Calculated properties

Mo (110) surface in Im-3m, 11.2 Å thick by r2SCAN+SOC (remark: doubtful: it includes the strain energy of another functional's geometry) => surface energy σ 3.07 J/m²; vs expt.: Mo (bcc, Im-3m): mean surface energy 2.2 J/m²
Ta2NbGe3Si3 (001) surface in C2, 20.1 Å thick by DFT (PBE) => surface energy σ 2.03 J/m²
Cd in Fm-3m, (111) surface, 22.7 Å film by PET-OMat-S (machine-learned potential) => surface energy σ 0.32 J/m²; vs expt.: Cd (phase not stated): mean surface energy 0.67 J/m² (573 K)
GdYN2 in P4/mmm, (110) surface, 9.8 Å film by SevenNet-0 (machine-learned potential) => surface energy σ 0.80 J/m²
Mg2SnSiN4 (100) surface in I-4, 4.7 Å thick by PBE+D3 (remark: doubtful: it includes the strain energy of another functional's geometry) => surface energy σ 1.81 J/m²
AgBiS (010) surface in Pnma, 8.8 Å thick by DFT (PBEsol) (remark: doubtful: it includes the strain energy of another functional's geometry) => surface energy σ 0.36 J/m²
Cd2HgTe3 (100) surface in I-4m2, 9.4 Å thick by Stillinger-Weber (force field) => surface energy σ 0.53 J/m²
FePd (10-10) surface in R-3m, 6.3 Å thick by SevenNet-l3i5 (machine-learned potential) => surface energy σ 1.38 J/m²
VTiO4 (100) surface in Cmmm, 6.5 Å thick by PET-OMat-S (machine-learned potential) => surface energy σ 0.24 J/m²
Ni2Al5 (11-20) surface in R-3m, 7.1 Å thick by PET-OMat-S (machine-learned potential) => surface energy σ 1.28 J/m²
MoNi4 in I4/m, (110) surface, 4.1 Å film by WC (remark: doubtful: it includes the strain energy of another functional's geometry) => surface energy σ 2.86 J/m²
RuCuAl (110) surface in F-43m, 9.9 Å thick by PW91 (remark: doubtful: it includes the strain energy of another functional's geometry) => surface energy σ 0.03 J/m²
LuF3 (11-20) surface in P-3m1, 7.7 Å thick by PW91 (remark: doubtful: it includes the strain energy of another functional's geometry) => surface energy σ 0.46 J/m²
Co2NiSi6 (100) surface in Immm, 3.8 Å thick by MACE-MPA-0 (machine-learned potential) => surface energy σ 1.52 J/m²
NbWCN (11-20) surface in P3m1, 5.8 Å thick by r2SCAN meta-GGA => surface energy σ 3.44 J/m²
HfIr3 (111) surface in Pm-3m, 9.1 Å thick by DFT (PBEsol) => surface energy σ 2.81 J/m²